Calculations on α-tin(II) selenide (space group Pnma) with rev-vdW-DF2 yield an E_f of -0.47 eV/atom. In experiments on it, the formation enthalpy is -88.7 kJ/mol (298.15 K).